At the a fit to the RPA's screening (on r2SCAN's bands) level, tetragonal CdAs2 (No. 98) shows a screening wavenumber of 1.21 Å⁻¹.
According to r²SCAN, orthorhombic CaRh3Si2 (No. 74) has a B0 of 166 GPa.
According to r²SCAN, cubic Zr2Co21B6 (No. 225) has an energy cost of the most favourable interchange of two atoms of different species of 0.34 eV.
At the HSE06 with spin-orbit coupling where it matters, averaged at 300 K, over all directions level, RuGa2 (Fddd) shows a ⟨mh*⟩ (HSE06) of 0.19 mₑ.
At the r²SCAN level, monoclinic Ca7HgHf12O32 (No. 8) shows a magnetization M of 0.00 μB/atom.
According to r²SCAN, triclinic HfZrO4 (No. 2) has a ρ_calc of 7.93 g/cm^3, an energy relative to competing phases of 1 meV/atom and a cohesive energy of the solid of 7.68 eV/atom.
At the r²SCAN level, rhombohedral Li3Rh2Ga3 (No. 160) shows a ρ_calc of 6.73 g/cm^3, an energy relative to competing phases of -2 meV/atom, a cohesive energy of the solid of 3.58 eV/atom and a Fermi-level density of states of 0.34 per eV per atom.
At the r2SCAN+rVV10 level, the (11-3) surface of Y2Zr3Ge4 (P21/c) shows an electron work function of 3.60 eV.